DFT-PBEsol run on PdPt₄La (space group No. 191) finished: bulk elastic modulus = 194 GPa
MACE-MPA-0 (machine-learned potential) run on CdCuAgSiTe₄ (space group No. 82) finished: bulk elastic modulus = 42 GPa
DFT-r2SCAN run on NbTaO₅ (space group No. 8) (remark: doubtful: it relaxed to a cell whose proportions differ from the given one's by over 8%) finished: bulk elastic modulus = 64 GPa
MACE-MPA-0 (machine-learned potential) run on Sc₂K₂TeSeS₂ (space group No. 8) finished: bulk elastic modulus = 34 GPa